When the rupture of the Si–N linkage upon H2F3⁻ attack on Si(NHSiH3)(OH)2–NHSiH3 (a molecular model of silicon nitride) in aqueous media (3 further explicit waters, etchant at 1 mol/L, associative path) is calculated with ωB97M-V/C-PCM//B3LYP-D4 (remark: this method missed its lab check; ωB97M-V's Si-N barriers are far below those from measured etch rates), the Gibbs energy of activation at 25 °C taken as the largest increase from the reactants or any preceding minimum is 58.9 kJ/mol and the log10 of the pseudo-first-order Eyring rate constant per bond in s⁻¹ at 25 °C and 1 mol/L etchant is 2.5.

We ran r2SCAN-D4/SMD//B3LYP-D4 on Si–O bond cleavage in SiF3-OSi(OH)3 (a cluster model of SiO2) by H3PO4 in aqueous solution (6 further explicit waters, etchant at 1 mol/L, associative path) (remark: this method missed its lab check; a lower path may exist) and found that its Gibbs energy of activation at 25 °C taken as the largest increase from the reactants or any preceding minimum is 33.5 kJ/mol and its log10 of the pseudo-first-order Eyring rate constant per bond in s⁻¹ at 25 °C and 1 mol/L etchant is 6.9.

When the cleavage of the Si–O bond by aqueous HF2⁻ in the Si(OSiH3)F2-OSiH3 cluster model of SiO2 (1 further explicit water, etchant at 1 mol/L, an alternative to the lowest path found, associative path) is calculated with r2SCAN-D4/SMD//B3LYP-D4 (remark: this method missed its lab check; with so few waters the barrier may be far off), the Gibbs energy of activation at 25 °C taken as the largest increase from the reactants or any preceding minimum is 42.2 kJ/mol.

We ran LC-ωPBE-D3(BJ)/SMD//B3LYP-D4 on scission of the Si-H bond of SiF3-H by HF with H3O⁺ in water (3 further explicit waters, etchant at 1 mol/L, its parts already together, associative path) (remark: this method missed its lab check) and found that its Gibbs energy of activation at 25 °C taken as the largest increase from the reactants or any preceding minimum is 76.5 kJ/mol and its log10 k (Eyring, per bond, k in s⁻¹, 25 °C, 1 M preassociated etchant) is -0.6.

We ran LC-ωPBE-D3(BJ)/SMD//B3LYP-D4 on the reaction of F⁻ and NH4⁺ with Ge(GeH3)3-GeH3 in water breaking the Ge-Ge bond (cluster model of Ge) (3 further explicit waters, etchant at 1 mol/L, its parts already together, direct path with no adduct) (remark: this method missed its lab check; ωB97M-V's barriers for Ge and SiGe are far above those from measured etch rates) and found that its Gibbs energy of activation at 25 °C taken as the largest increase from the reactants or any preceding minimum is 182.4 kJ/mol and its log10 k (Eyring, per bond, k in s⁻¹, 25 °C, 1 M preassociated etchant) is -19.2.

We ran r2SCAN-D4/SMD//B3LYP-D4 on H3O⁺-assisted hydrolytic cleavage of the Ge–O linkage of Ge(OH)F2-OSiH3 (a molecular model of SiGe oxide) in water (3 further explicit waters, etchant at 1 mol/L, associative path) (remark: this method missed its lab check; probably too high, as the hydronium must stay beside the bond) and found that its Gibbs energy of activation at 25 °C taken as the largest increase from the reactants or any preceding minimum is 45.7 kJ/mol and its log10 of the pseudo-first-order Eyring rate constant per bond in s⁻¹ at 25 °C and 1 mol/L etchant is 4.8.

We ran LC-ωPBE-D3(BJ)/SMD//B3LYP-D4 on Si-O bond breaking by F⁻(aq) in SiGe modeled as a SiH2(GeH3)-OH cluster (3 further explicit waters, etchant at 1 mol/L, associative path) (remark: this method missed its lab check; rough, as its top isn't a saddle) and found that its Gibbs energy of activation at 25 °C taken as the largest increase from the reactants or any preceding minimum is 87.2 kJ/mol and its log10 of the pseudo-first-order Eyring rate constant per bond in s⁻¹ at 25 °C and 1 mol/L etchant is -2.5.

When Ge-O bond breaking by aqueous HF/H3O⁺ etchant in the GeF3-OSi(OH)3 cluster model of Ge silicate (3 further explicit waters, etchant at 1 mol/L, its parts already together, a second alternative to the lowest path found, associative path) is calculated with PBE0-D3(BJ)/SMD//B3LYP-D4 (remark: this method missed its lab check; rough, as a constrained structure stands in for a saddle), the Gibbs energy of activation at 25 °C taken as the largest increase from the reactants or any preceding minimum is 32.9 kJ/mol.